Calculated properties

RaPo₃ in No. 127, (100) facet, 8.2 Å thin film / BEEF-vdW (remark: doubtful: it includes the strain energy of another functional's geometry) / surface energy: 0.23 J/m²
La4AgAl in P4/mmm, (110) surface, 5.4 Å film / vdW-DF-cx (remark: doubtful: it includes the strain energy of another functional's geometry) / surface energy: 1.03 J/m²
L12 FePd3 in Pm-3m, (311) surface, 5.8 Å film / HSE (remark: doubtful: it includes the strain energy of another functional's geometry) / surface energy: 1.63 J/m²
BiF2Cl in Cmcm, (001) surface, 14.3 Å film / HSE / surface energy: 0.21 J/m²
Zn₂CdS₃ in No. 160, (112̄0) facet, 3.9 Å thin film / r²SCAN / surface energy: 0.37 J/m²
NiCoSi₂ in No. 4, (001) facet, 13.3 Å thin film / r²SCAN / surface energy: 1.37 J/m²
Pb₅Se₄Te in No. 139, (100) facet, 8.7 Å thin film / r²SCAN / surface energy: 0.27 J/m²
Ca2Pd6Sb in C2/m, (100) surface, 9.5 Å film / PET-MAD-S 1.6 (machine-learned potential) / surface energy: 1.19 J/m²
TiPdAu2 in Pmmn, (100) surface, 9.4 Å film / rev-vdW-DF2 (remark: doubtful: it includes the strain energy of another functional's geometry) / surface energy: 1.56 J/m²
KHO in No. 14, (010) facet, 7.9 Å thin film / r²SCAN+rVV10 / surface energy: 0.49 J/m²
Cu₂BaSi in No. 194, (101̄0) facet, 3.6 Å thin film / r²SCAN / surface energy: 1.14 J/m²
Sn5GeSe6 in C2/m, (010) surface, 12.5 Å film / GGA-PBEsol / surface energy: 0.31 J/m²
CaPt2Ga2 in P4/nmm, (100) surface, 6.1 Å film / r²SCAN+rVV10 / surface energy: 1.34 J/m²
GaPd₂Sr in No. 194, (101̄0) facet, 3.8 Å thin film / r²SCAN / surface energy: 1.28 J/m²
NaRbSe in No. 129, (100) facet, 4.8 Å thin film / PET-OMAD-S (machine-learned potential) / surface energy: 0.27 J/m²
AlCo₂Ti₂ in No. 127, (100) facet, 13.5 Å thin film / vdW-DF3-opt2 (remark: doubtful: it includes the strain energy of another functional's geometry) / surface energy: 2.40 J/m²